Cd3O2S (Cc) by perturbation theory (r²SCAN) => electronic permittivity, as AMSET was given it 6.6
ReTeSe (F-43m) by perturbation theory (r²SCAN) => electronic permittivity, as AMSET was given it 16.4
BiRhSe (P213), temperature: 600, bands: hse06, carriers: holes, doping: 19 by perturbation theory (r²SCAN) => electronic permittivity, as AMSET was given it 27.1
InNa5S4 (P2_1/m) by perturbation theory (r²SCAN) => electronic permittivity, as AMSET was given it 3.8
Sc2SeS2 (Immm) by perturbation theory (r²SCAN) => electronic permittivity, as AMSET was given it 7.7
Au2Ba4O7 (P2_1/c) by perturbation theory (r²SCAN+U) => electronic permittivity, as AMSET was given it 5.2
ordered GaSb0.5P0.5 (I-42d) by perturbation theory (r²SCAN) => electronic permittivity, as AMSET was given it 12.1